[r²SCAN+rVV10] a-SiBCN (8 at.% H, Si28B24N54C8H10 supercell), reaction B-N + NH3 → B-NH2 + H-N of one molecule with one B-N bond, at one 1.48 Å bond picked for a low transition state, with the attacked B bonded to 2 N and 1 C, and the leaving N to 2 B and 1 Si at angles of 102° and 112° to the bond (remark: not checked against measurements; the glass is a bond-switching model; this glass's gap and easiest reactions may be those of defects): reactant complex energy with respect to the isolated molecule and the empty glass = -0.50 eV
[transition-state theory on RPBE//r²SCAN+rVV10] otherwise adsorbate-free Si(001)-(2×1), reaction SiHCl* → SiCl* + H* (decomposition of an adsorbed fragment; the group's H moves to a surface Si atom that is bonded to its site) bridging neighbouring atoms of two dimers in one row (Si and Si), 2.36 nm² cell (remark: r2SCAN+rVV10 missed its lab check on barriers; a spin crossing wasn't calculated; a state with two lone dangling bonds may have a lower, spin-polarized form): common logarithm of the reaction rate constant over the barrier (s⁻¹) at T = 400 °C = 9.9, common logarithm of the reaction rate constant over the barrier (s⁻¹) at T = 600 °C = 10.7, common logarithm of the reaction rate constant over the barrier (s⁻¹) at T = 800 °C = 11.2, common logarithm of the reaction rate constant over the barrier (s⁻¹) at T = 1000 °C = 11.5
[DFT-r2SCAN] S substituting for Co at the coincidence interface of B20 CoSi(001) with Ta-terminated WC-type TaN(0001), one solute atom per 1.54 nm², matched at 8:21 surface cells, rotated by 0°, TaN strained by -0.5% and -1.5% (remark: not checked against measurements; an idealized interface, with no sites tried inside the TaN; the host has moments that may be an artifact; the interface was relaxed in a higher electronic state; a lower, rearranged form on a fracture surface isn't counted; the conductor would break within itself first): impurity segregation energy to the cleaved TaN face from substitutional solution in bulk CoSi (negative favours segregation) = -8.10 eV
[PBEsol on r²SCAN+rVV10 geometries] aluminum substituted on the hafnium site at the 180° domain wall on (010) in ferroelectric Pca2_1 HfO2, with the tetragonal pattern reversed and the polar layers in register, which is locally Pbca, charge -1, defect at (0, 0, 0) of the non-polar parent's cell, one defect per 53 Å² of wall, wall moving with oxygen staying in its cation tetrahedron (remark: not checked against measurements; uncorrected for its images' field, which can attract the wall): easier-direction activation barrier for a domain-wall step across the defect = 1.630 eV, energy barrier for the domain wall to step through the defect in the harder direction = 1.823 eV, overall energy barrier for the domain wall to pass the defect, easier direction = 1.947 eV, overall energy barrier for the domain wall to pass the defect, harder direction = 1.947 eV
[r²SCAN+rVV10] Hf-doped wurtzite Al0.75Sc0.25N with Hf on 6.25% of cation sites and charge-compensating vacancies on 2.08% of cation sites, (0001) film at -3% biaxial strain, one quasi-random Al32Sc12Hf3N48 cell (remark: not checked against measurements): ε_11^S (static, ⊥ c) = 9.27, κ_33 (static, fixed strain) = 13.02
[r²SCAN on r²SCAN+rVV10 geometries] clean Ru(0001), N atom (in C2H6N; bonded to 2 C, and to 2 Ru of the surface) of the adsorbed product of the step Ti(NMe2)4 → Ti(NMe2)3* + NMe2*, coverage 0.99 per nm² (remark: the product may have lower forms): N Bader charge (ground state) = -1.08 e, Bader charge on N in the core-hole state, including the charge of the hole = -1.13 e, core-hole-induced increase in the adsorbate's Bader electron count (overestimates CT) = 0.72
[B2GP-PLYP-D3(BJ)//ωB97X-D3(BJ)] electron-impact fragmentation of HNCO gas into the positive ion CO⁺ and the negative ion NH⁻, parent molecule: isocyanic acid (remark: not checked against measurements): thermochemical threshold at 0 K = 17.58 eV
[scalar-relativistic ωB97M-V] single gas-phase pair of neutral He and Ba atoms, lowest electronic state found, relative to the separate atoms (remark: not checked against measurements): interaction energy ΔE_int at 0.35 Å = 672.1 eV, interaction energy ΔE_int at 0.4 Å = 488.4 eV, interaction energy ΔE_int at 0.45 Å = 366.8 eV, interaction energy ΔE_int at 0.5 Å = 281.9 eV, interaction energy ΔE_int at 0.6 Å = 172.5 eV, interaction energy ΔE_int at 0.7 Å = 108.4 eV
[HSE06 ΔSCF on r²SCAN+rVV10 geometries] dehydrated a-SiO2 (strained, exposed Si sites, 1.4 free OH nm⁻²), C atom (bonded to 2 H, C and Ru) of intact adsorbed (2,4-dimethylpentadienyl)(ethylcyclopentadienyl)ruthenium, coverage 0.69 per nm² (remark: its lab check passed, but had no case like this; one small patch, and a learned potential made the glass; the surface is metastable, as it has a lower form): C 1s binding energy (referenced to the vacuum level of the adsorbate-free surface, calibrated to one measured line) = 290.51 eV
[r²SCAN+rVV10] clean InN(11-20) surface, reaction Si (adatom) + In (top layer) → Si (top layer) + In (adatom) (incorporation of an adatom), 1.40 nm² cell (remark: not checked against measurements; includes a rearrangement of the surface): incorporation energy (negative if favourable) = -3.18 eV
[rev-vdW-DF2//r²SCAN+rVV10] gaseous AlF2Br (remark: only r2SCAN+rVV10 has a lab check's verdict): dimerization energy per dimer, negative if bound = -1.84 eV
[r²SCAN with HSE06 band edges] InAl7N8 (Cm), interstitial As, an ordered alloy (remark: a lower state may be missing): lowest stable charge state q = -1 e
[DFT (LDA)] polar orthorhombic (Pca21) ZrO2 with Cd on 6.25% of the cation sites and compensating vacancies on 3.12% of the O sites, stress-free, one quasi-random Zr30Cd2O62 cell, single domain, axis 1 the long one and 3 along the polarization as counted from fluorite (remark: not checked against measurements): e33 = -1.41 C m⁻², e31 = -0.66 C m⁻², e32 = -1.58 C m⁻², e15 = -0.03 C m⁻², e24 = 0.66 C m⁻²
[HSE06 + Boltzmann transport with a constant mean free path] Al2CaGa2 (I4/mmm, no. 139), r2SCAN structure (remark: the same calculation in r2SCAN missed its lab check; the mean Hall coefficient's sign depends on the scattering that is assumed; so anisotropic that a polycrystal's value can lie far from the mean): 295 K ordinary Hall coeff. (low field, B along a, − for electrons, + for holes) = 1.67 ×10⁻¹⁰ m³/C, low-field ordinary Hall coefficient R_H at 295 K for B ∥ c = -2.99 ×10⁻¹⁰ m³/C, orientationally averaged weak-field ordinary Hall coefficient at 295 K = 0.115 ×10⁻¹⁰ m³/C
[transition-state theory on optB88-vdW//r²SCAN+rVV10] bare TiN(100), MoO2Cl2 adsorbed on a full inhibitor layer of acetic acid (bound by AcOH → C2H3O2* + ½ H2; 5.6 per nm²), 1.78 nm² cell (remark: not checked against measurements; the adsorbed precursor is ionized, so this holds only at about one per cell; with estimated vibrations): Arrhenius activation energy of molecular desorption at 400 °C = 0.65 eV, log10 of the rate coefficient for molecular desorption in s⁻¹ at 250 °C = 10.2, log10 of the rate coefficient for molecular desorption in s⁻¹ at 400 °C = 11.6, log10 of the rate coefficient for molecular desorption in s⁻¹ at 550 °C = 12.5
[scalar-relativistic LDA] single gas-phase pair of neutral Be and Ar atoms, lowest electronic state found, relative to the separate atoms (remark: not checked against measurements): interaction energy ΔE_int at 0.3 Å = 804.3 eV, interaction energy ΔE_int at 0.35 Å = 564.0 eV, interaction energy ΔE_int at 0.4 Å = 405.6 eV, interaction energy ΔE_int at 0.45 Å = 299.6 eV, interaction energy ΔE_int at 0.5 Å = 227.7 eV, interaction energy ΔE_int at 0.6 Å = 143.0 eV
[DFT-r2SCAN] amorphous Ga2O3, O atom (bonded to 3 Ga; 2.89 Å from the defect) at interstitial H (charge -1; as H on metal; nearest metals Ga at 1.6 Å, Ga at 2.8 Å, Ga at 2.9 Å, Ga at 3.0 Å and Ga at 3.2 Å) (remark: such values missed their lab check; a learned potential made the glass; usually not the lowest form at this charge): ¹⁷O QCC (C_Q) = 4.82 MHz, η (EFG) = 0.78
[optB88-vdW//rev-vdW-DF2] acac* + H2O* → Hacac* + OH* on Mo(110), Hacac: acetylacetone (enol), acac: acetylacetonate (remark: not checked against measurements): ΔE_r (each adsorbed species calculated separately) = -0.09 eV
[DFT-r2SCAN] amorphous oxide with a metal composition of In:Ga:Zn = 2:1:1, O atom (bonded to 2 In and 1 Zn; 3.28 Å from the defect) at an O vacancy holding two H (charge +2; as one H on metal and a hydroxyl; the missing O was bonded to 1 In, 1 Ga and 2 Zn; nearest metals In at 1.8 Å, Zn at 2.0 Å, Zn at 2.2 Å, Ga at 2.4 Å and Zn at 3.6 Å) (remark: such values missed their lab check; a learned potential made the glass): ¹⁷O QCC (C_Q) = 4.98 MHz, η (EFG) = 0.26
[DFT-r2SCAN] amorphous InGaZnO4 with a low mass density of 5.24 g cm⁻³, In atom (bonded to 5 O at 2.03 to 2.18 Å), defect-free, quenched sample 4 (remark: such values missed their lab check, which had only other elements; a learned potential made the glass): ¹¹⁵In quadrupole coupling C_Q (eQV_zz/h) = -171 MHz, η (EFG) = 0.84
[transition-state theory with Eckart tunneling on r²SCAN-D4//ωB97X-D3(BJ)] the gas-phase silylation TaF5 + Si2Cl6 → Ta(SiCl3)F4 + SiCl3F (remark: not checked against measurements): log₁₀ of the rate coefficient in cm³ molecule⁻¹ s⁻¹ at 100 °C in the high-pressure limit = -32.9, log₁₀ of the rate coefficient in cm³ molecule⁻¹ s⁻¹ at 200 °C in the high-pressure limit = -29.2, log₁₀ of the rate coefficient in cm³ molecule⁻¹ s⁻¹ at 300 °C in the high-pressure limit = -26.8, log₁₀ of the rate coefficient in cm³ molecule⁻¹ s⁻¹ at 400 °C in the high-pressure limit = -25.0
[r²SCAN+rVV10] polar o-phase ZrO2 (Pca2_1) doped with Y on 6.25% of cation sites, with 1.56% of the O sites vacant for charge compensation and a further 1.56% vacant uncompensated, stress-free, one quasi-random Zr30Y2O62 cell, uniform polarization reversal with the polar and spacer layers swapping roles (remark: not checked against measurements): ferroelectric switching barrier = 30.5 meV per formula unit, ΔE(reversed − initial), same dopant site occupancy = 7.4 meV per formula unit, spontaneous polarization P_s (half the switched charge along c) = 51.6 μC cm⁻²
[r²SCAN+rVV10] clean Si0.25Ge0.75(001)-2×1, gain peak (mostly the Si-H stretch of SiH bonded to two Ge and Si) in the infrared difference spectrum (after less before, reacting groups only, field normal to the surface, 20 cm-1 line width) of the step SiH4(g) → SiH3* + H* (at the two atoms of one dimer (bare Si and bare Si)), 2.5 nm² cell (remark: the product may have lower forms): harmonic vibrational wavenumber ν̃ = 2152 cm^-1
[r²SCAN-D4//PBE0-D3(BJ)] the gas-phase reaction [Mo(OH)4]2 → 2 Mo(OH)4 (remark: not checked against measurements; a ground state's spin is unsure): enthalpy change of dissociation at 298 K = 177.9 kJ mol⁻¹
[r²SCAN+rVV10] clean Rh(111), etch step NF3(g) → 2 F (each on 2 Rh) + F (on 3 Rh) + N (on 3 Rh) (NF3 breaking its N-F bond), 0.99 nm² cell (remark: not checked against measurements; r2SCAN+rVV10's magnetism here may be an artefact): adsorption energy of the reactant in the initial state, negative when bound = -0.60 eV, reaction energy relative to the separated reactants = -6.99 eV
[r²SCAN on PBEsol geometries] IrAl (Pm-3m), randomly placed Cu atoms on Al sites, 2.8 per 100 lattice sites, or 6% of the Al sites: electronic density of states at the Fermi energy, N(E_F) = 0.15 states/(eV atom)
[CCSD(T)//ωB97X-D3(BJ)] gaseous TiEt, name: ethyltitanium (remark: not checked against measurements): vertical ionization potential = 6.29 eV, adiabatic IP (cation undergoes rearrangement) = 5.97 eV, vertical first electron affinity = 0.85 eV, adiabatic electron affinity (AEA) = 0.89 eV, anion VDE = 0.90 eV
[transition-state theory with Eckart tunneling on PW6B95-D3(BJ)//ωB97X-D3(BJ)] gas-phase oxidative addition Mo(CH2CHCH2)Cp(CO) + NH3 → MoH(CH2CHCH2)(NH2)Cp(CO) (remark: the same calculation in ωB97M-V missed its lab check on rates; may be far slower at low pressure): log₁₀ of the rate coefficient in cm³ molecule⁻¹ s⁻¹ at 100 °C in the high-pressure limit = -19.3, log₁₀ of the rate coefficient in cm³ molecule⁻¹ s⁻¹ at 200 °C in the high-pressure limit = -18.2, log₁₀ of the rate coefficient in cm³ molecule⁻¹ s⁻¹ at 300 °C in the high-pressure limit = -17.4, log₁₀ of the rate coefficient in cm³ molecule⁻¹ s⁻¹ at 400 °C in the high-pressure limit = -16.8
[detailed balance with unit sticking on optB88-vdW//rev-vdW-DF2] cyclo[C(CH2CH3)(SiH3)CHCHCHCH] adsorbed on Si-terminated NiSi2(111) (remark: the same calculation in rev-vdW-DF2 missed its lab check on binding energies): log10 k_des(200 °C) in s⁻¹ = 8.8, log10 k_des(300 °C) in s⁻¹ = 10.5, log10 k_des(400 °C) in s⁻¹ = 11.6
[DFT-r2SCAN] scandium at the Σ5 (210)[001] symmetric tilt grain boundary in fcc copper, one solute atom per 0.86 nm² (remark: only its sign was checked against measurements): ΔW_sep per solute atom (Rice-Wang), as-cleaved solute site, negative for embrittlement = 0.29 eV, W_sep(segregated) − W_sep(clean), as-cleaved solute position = 0.05 J m-2
[HSE06 on r²SCAN+rVV10 geometries] NaCl-type Al0.75Sc0.25N with zinc substituting for 4.17% of the cations and oxygen for 4.17% of the anions, stress-free, one quasi-random Al34Sc12Zn2N46O2 cell (remark: this method missed its lab check): computed band gap E_g (counting any defect levels) = 3.08 eV
[r²SCAN + T-matrix and Boltzmann transport] carbon (C) (Fd-3m, no. 227), Pt_C defect, charge +1, 1 unpaired electron, no free-carrier scattering, 1e20 defects/cm³ (remark: this method missed its lab check on dopants that give free carriers; leaves out scattering by the defect's spin or reorientation; rough, as its electronic state depends on the k-points; the force constants are rough): mean defect-induced phonon scattering rate at 4 THz = 1500 ns⁻¹, mean defect-induced phonon scattering rate at 6 THz = 76 ns⁻¹, mean defect-induced phonon scattering rate at 8 THz = 58 ns⁻¹, mean defect-induced phonon scattering rate at 12 THz = 130 ns⁻¹, mean defect-induced phonon scattering rate at 16 THz = 160 ns⁻¹, mean defect-induced phonon scattering rate at 24 THz = 120 ns⁻¹